A W atom (in F4W; bonded to 4 F, and to 2 O of the surface) of the adsorbed product of the step WF5* → WF4* + F* (earlier: WF6 dissociates at its bond to F) on bare m-HfO<sub>2</sub>(-111) surface (coverage 0.76 per nm²) was studied in HSE06 ΔSCF on r2SCAN+rVV10 geometries (remark: not checked against measurements; the product may have lower forms; less sure, as electrons probably drifted into a level that the hole pulls down; less sure for a transition metal in a compound), where its ΔBE(W 4f7/2) vs. gas-phase WF<sub>6</sub> (reference W bonded to 6 F) equals -4.30 eV.
Within r2SCAN+rVV10, the band of the antisymmetric Ir-C stretch of CH bonded to two C and Ir (mixed with the rock of CH2 bonded to two C; the lower in wavenumber of 2 such; one mode per cell) at the reacting site after the step O-H* + Ir(EtCp)(cod) → O-Ir(cod)* + EtCpH (cod = 1,5-cyclooctadiene) on hydroxylated (101) face of α-cristobalite SiO<sub>2</sub> with 4.9 OH nm⁻² present as single silanols (1.6 nm² cell) (remark: such values missed their lab check in r2SCAN+rVV10; the product may have lower forms) is found to have a wave number (harmonic) of 433 cm⁻¹ and a harmonic frequency with H replaced by D of 391 cm⁻¹.